Simulation summary

## As1 Cu3 S4 (space group P-43m)
LDA results
average DOS within approximately ±0.2 eV of the Fermi level: 0.322 states/eV per atom

## Co1 Ru2 Y2 (space group Immm)
r2SCAN+rVV10 results
average DOS within approximately ±0.2 eV of the Fermi level: 0.583 states/eV per atom
spin polarization near E_F: -10.57 %
highest spin magnetic moment among all atomic sites: 1.731 Bohr magnetons

## As1 In4 N2 Sb1 (space group P-4m2)
GGA-PBEsol results
average DOS within approximately ±0.2 eV of the Fermi level: 0.262 states/eV per atom

## HgS (mercury sulfide) (space group Pm-3m)
rSCAN results
average DOS within approximately ±0.2 eV of the Fermi level: 0.927 states/eV per atom
mean Fermi velocity ⟨v_F⟩: 4.024 10⁵ m/s

## Ni5GeSi (space group P4/mmm), +1% biaxial strain in the (110) plane
GGA-PBEsol results
average DOS within approximately ±0.2 eV of the Fermi level: 0.257 states/eV per atom
strain energy per atom: 2.348 meV atom⁻¹
mean biaxial stress (tension positive): 3.317 GPa

## Al2 Co1 Rh2 (space group I4/mmm)
r²SCAN results
average DOS within approximately ±0.2 eV of the Fermi level: 0.426 states/eV per atom
spin polarization near E_F: -35.38 %
highest spin magnetic moment among all atomic sites: 2.191 Bohr magnetons

## Au4 In1 (space group Imma), cell parameters taken from Pt4In
TASK results
remark: doubtful
average DOS within approximately ±0.2 eV of the Fermi level: 0.268 states/eV per atom

## TiSe2 (space group P63mc), +1.6% biaxial strain in the (0001) plane
rev-vdW-DF2 results
remark: doubtful: the average over energy may be far from the value at the Fermi level itself, and can even change the other way
average DOS within approximately ±0.2 eV of the Fermi level: 0.358 states/eV per atom

## In1 Pd5 (space group C2/m)
GGA-PBEsol results
average DOS within approximately ±0.2 eV of the Fermi level: 0.879 states/eV per atom

## Au2 In2 Sn1 (space group P3m1)
SCAN results
remark: doubtful
average DOS within approximately ±0.2 eV of the Fermi level: 0.426 states/eV per atom

## Pd6 Sc1 Sn2 (space group P-62m)
r2SCAN+rVV10 results
average DOS within approximately ±0.2 eV of the Fermi level: 0.283 states/eV per atom

## Mo1 Re1 Te6 Ti1 (space group P3m1)
rVV10 results
remark: doubtful
average DOS within approximately ±0.2 eV of the Fermi level: 0.496 states/eV per atom

## O4 Pb2 V1 (space group I4/mmm)
r²SCAN results
average DOS within approximately ±0.2 eV of the Fermi level: 0.244 states/eV per atom
spin polarization near E_F: 99.96 %
highest spin magnetic moment among all atomic sites: 1.066 Bohr magnetons

## Ge2 In4 La3 (space group C2/m), +3% biaxial strain parallel to (001)
r²SCAN results
average DOS within approximately ±0.2 eV of the Fermi level: 0.387 states/eV per atom
strain energy per atom: 22.12 meV atom⁻¹
mean biaxial stress (tension positive): 3.873 GPa

## Ge1 Ir2 Ti1 (space group Fm-3m)
rSCAN results
average DOS within approximately ±0.2 eV of the Fermi level: 1.557 states/eV per atom
mean Fermi velocity ⟨v_F⟩: 1.999 10⁵ m/s

## MgYNi2 (space group P63/mmc)
SOGGA11 results
average DOS within approximately ±0.2 eV of the Fermi level: 0.624 states/eV per atom